{"compound": "Ibam Ba2ZnAs2(010) on Pnma SrZnO2(101)", "method": "r²SCAN+rVV10 with HSE06 band edges", "hole barrier from Ba2ZnAs2 into SrZnO2 [eV]": 2.61, "electron barrier from SrZnO2 into Ba2ZnAs2 [eV]": -0.13}
{"compound": "crystalline Hf3WC4/a-ZrO2 interface", "method": "r²SCAN with HSE06 band edges", "remark": "a learned potential made the glass; doubtful", "Φ_Bp [eV]": 3.83}
{"compound": "rhombohedral RbLuS2 (10-14) on monoclinic As2Se3 (010)", "method": "r²SCAN+rVV10", "work of separation [J/m^2]": 0.38, "shortest nearest-neighbour distance across the interface [Å]": 3.23, "interface dipole [eV]": -0.54}
{"compound": "I-42d CuAlS2(110) on F-43m InAs(110)", "method": "r²SCAN+rVV10", "work of separation [J/m^2]": 0.55, "shortest nearest-neighbour distance across the interface [Å]": 2.53, "interface dipole [eV]": 0.70}
{"compound": "Ni(001) on CdF2(111) (fluorite structure)", "method": "r²SCAN+rVV10 with HSE06 band edges", "Φ_Bn [eV]": 0.50}
{"compound": "tetragonal TaP (103) on monoclinic Al2O3 (100)", "method": "r²SCAN+rVV10", "shortest nearest-neighbour distance across the interface [Å]": 2.95, "interface dipole [eV]": 0.28}
{"compound": "P4/nmm HfSiS(001) on Cm InGa3N4(010) [wurtzite (11-20)]", "method": "r²SCAN+rVV10", "remark": "this method failed a lab check: work of separation", "work of separation [J/m^2]": 0.41}
{"compound": "cubic LaZn (110) on rhombohedral LaAlO3 (11-20)", "method": "r²SCAN+rVV10", "remark": "this method failed a lab check: work of separation", "work of separation [J/m^2]": 2.07}
{"compound": "CuAu(101) on Al2O3(0001) (corundum structure)", "method": "r²SCAN+rVV10", "remark": "this method failed a lab check: a work of adhesion's change between two substrates", "work of separation [J/m^2]": 1.18, "work of adhesion (lesser of the work of separation and twice the metal surface energy) [J/m^2]": 1.18, "Young's contact angle [°]": 99}
{"compound": "Ga on the shared Ge/Si sublattice at the interface of Ti5Si3(0001) with Si0.5Ge0.5(111)", "system": "areal density 1.88 × 10¹⁴ cm⁻²", "method": "HSE", "remark": "another sort of site lies lower; the contact is strongly strained; an idealized interface; the same calculation in r2SCAN failed its lab check", "substitutional impurity energy on the silicon site in the bulk region of Si0.5Ge0.5, referenced to the principal interface site [eV]": 0.97, "E_rel (replacing Ge, Si0.5Ge0.5 atomic layer 3, ref. main interface site) [eV]": 0.36, "energy for Si-site substitution in the second Si0.5Ge0.5 atomic layer with respect to the main interfacial site [eV]": 0.00, "substitutional impurity energy on the silicon site in the bulk region of Ti5Si3, referenced to the principal interface site [eV]": 1.04}
{"compound": "a-CaO/InP", "method": "r²SCAN with hybrid band edges", "remark": "a learned potential made the glass; this method failed its lab check", "electron barrier from InP into CaO [eV]": 1.958, "hole barrier from InP into CaO [eV]": 1.481}
{"compound": "PtSi/c-BN (001)", "method": "r²SCAN", "interfacial energy per unit area (γ_int) [J/m^2]": 3.63}